We ran PBEsol on a (0001)-oriented surface of Al₂Au₃ (R3̄m, No. 166) (10.3-Å-thick slab) and found that its work function is 4.56 eV. We ran HSE06 on the (11-20) surface of Ta3TiC2Sn2 (P3m1) (8.0 Å film) and found that its work function is 4.01 eV. We ran TM on the (10-10) surface of TiNi2Si6 (P-3m1) (9.6 Å film) and found that its work function is 4.85 eV. When a (001)-oriented surface of RhLaSi (P2₁3, No. 198) (9.5-Å-thick slab) is calculated with HSE12s+SOC, the work function is 3.15 eV. We ran LDA on the (110) surface of FePtCu2 (P4mm) (7.6 Å film) and found that its work function is 5.07 eV. When the (100) surface of Ga2Sn2Bi (P4/mbm) (12.8 Å film) is calculated with LDA, the work function is 4.32 eV. When a sheet of NbS2 (R-3m) (2 layers) is calculated with r2SCAN+D3(BJ), the work function is 5.42 eV. We ran HSE06 on a (112̄0)-oriented surface of InNbTaC (P6̄m2, No. 187) (6.3-Å-thick slab) and found that its work function is 3.77 eV. We ran r²SCAN on a (110)-oriented surface of InCoRhSc (F4̄3m, No. 216) (11.0-Å-thick slab) and found that its work function is 4.20 eV. We ran HSE06 on a (010)-oriented surface of BiRh₆Mg₅ (Cmmm, No. 65) (6.6-Å-thick slab) and found that its work function is 4.29 eV. When the (010) surface of InPd4Sb3 (Imm2) (11.2 Å film) is calculated with r²SCAN (remark: doubtful: the cells may differ in a second way, such as a distortion that only some of them made, so their differences needn't come from the stated change), the work function is 4.98 eV. We ran r²SCAN on a (100) surface slab of NiIr₃ (approximately 8 Å thick, with Be on the outermost Ir sites) and found that its work function is 3.75 eV. We ran vdW-DF2 on a (101̄1)-oriented surface of CuAg₆ (R3̄, No. 148) (14.2-Å-thick slab) and found that its work function is 4.30 eV. When a (101̄0)-oriented surface of Ga₃Ni₂RhZr₃ (P6̄2m, No. 189) (12.0-Å-thick slab) is calculated with PBEsol, the work function is 4.02 eV. We ran HSEsol on the (110) surface of Ta3Mo4Cr (P4/mmm) (11.1 Å film) and found that its work function is 4.75 eV. When a (101̄0)-oriented surface of NiGe (P6/mmm, No. 191) (10.0-Å-thick slab) is calculated with r²SCAN, the work function is 4.68 eV.